Calculated properties

r²SCAN+rVV10 predicts that AlGeSiTe [P-3m1] has a ΔHf of -0.22 eV atom⁻¹.
GGA-PBEsol predicts that MgFeGe [No. 129] has a ΔHf of -0.22 eV atom⁻¹.
HSEsol gives PdTiO4 [No. 65] a ΔHf of -1.80 eV atom⁻¹.
r²SCAN gives Sr4ZnO5 [No. 29] a ΔHf of -2.69 eV atom⁻¹.
r²SCAN+U predicts that NiCrO2 [No. 11] has a ΔHf of -1.59 eV atom⁻¹.
r²SCAN+U gives BaMnCrO6 [No. 2] a ΔHf of -2.23 eV atom⁻¹.
r²SCAN+rVV10 predicts that LaW2As5 [No. 2] has a ΔHf of -0.45 eV atom⁻¹.
r²SCAN predicts that AuInHfO5 [P212121] has a ΔHf of -2.02 eV atom⁻¹.